First-principles data

According to PBEsol, the (100) CoCuO$_{4}$ surface (Cmmm) (9.1 Å thick layer) has a work function φ of 7.50 eV.
According to PW91, the (010) Mo$_{2}$W$_{3}$ surface (Fmmm) (9.0 Å thick layer) has a work function φ of 4.82 eV.
At the PBE level, the (100) Mg$_{3}$O$_{5}$Zn$_{2}$ surface (C2/m) (12.9 Å thick layer) shows a work function φ of 5.27 eV.
According to r²SCAN+rVV10, the (001) surface of Ca2Sn (Pnma) (19.2 Å film) has a work function φ of 3.37 eV.
According to PW91, the (010) surface of MoAl2 (Cmmm) (12.1 Å film) has a work function φ of 4.39 eV.
At the PBEsol level, the (101) MoSi$_{4}$W surface (P4/mmm) (5.9 Å thick layer) shows a work function φ of 5.02 eV.
At the rev-vdW-DF2 level, the (100) GaSbTi surface (Fdd2) (5.3 Å thick layer) shows a work function φ of 4.60 eV.
At the PBEsol level, the (001) surface of ZrTiN2 (Pmmn) (12.4 Å film) shows a work function φ of 3.00 eV.
At the PBEsol level, the (110) surface of Fe3Ni (Fm-3m) (4.0 Å film) shows a work function φ of 4.83 eV.
According to r2SCAN, an atomically thin sheet of SeSnTe (remark: doubtful) has a work function φ of 5.04 eV.
According to PBEsol, the (11$\bar{2}$0) CNTi$_{2}$ surface (R$\bar{3}$m) (9.0 Å thick layer) has a work function φ of 3.72 eV.
At the PBEsol level, the (100) surface of monoclinic CoGe (C2/m) (17.4 Å film) shows a work function φ of 4.29 eV.
At the LDA level, the (001) Ge$_{2}$LaTi surface (Cmcm) (6.2 Å thick layer) shows a work function φ of 3.57 eV.
At the PBEsol level, a slab cut parallel to the (001) plane of Al$_{5}$Co (~13 Å slab cut parallel to the {111} planes of the cubic parent structure) shows a work function φ of 4.15 eV.
According to LDA, Se-site P in a sheet of MoSe$_{2}$ (molybdenum(IV) selenide) (doped with 12.5% phosphorus) (remark: doubtful) has a work function φ of 5.60 eV.
According to PBE+D3(BJ), an atomically thin sheet of InSbTe$_{3}$ (R3m) (2L) (remark: doubtful) has a work function φ of 4.50 eV.